Simulation summary

4H-SiC [P63mc], phosphorus substituting for silicon next to a carbon interstitial, minimum-energy configuration at every charge state by DD-r2SCAN (remark: not checked against measurements) => acceptor ionization energy (1-/0) 2.19 eV, pressure coefficient of the (0/-1) transition level relative to the valence band maximum 3 meV/GPa, pressure dependence of the (0/-1) level depth below EC, d(EC − ET)/dP 0 meV/GPa
hydroxylated rutile SnO2(110) with terminal OH at 4.7 nm⁻² and bridging OH at 4.7 nm⁻², reaction O-GaEt2* + H2O → O-GaEt(OH)* + C2H6 (co-reactant's ligand exchange; following O-H* + GaEt3 → O-GaEt2* + C2H6; the grafted Ga is bonded to one O and one OH of the surface), slab model with a 1.29 nm² lateral cell by rev-vdW-DF2//r2SCAN+rVV10 (remark: r2SCAN+rVV10 missed its lab check on barriers; sensitive to the slab's thickness) => activation barrier from the adsorbed state 1.28 eV, ETS − E(separated reactants) 0.57 eV, barrier for the back reaction out of an intermediate 2.00 eV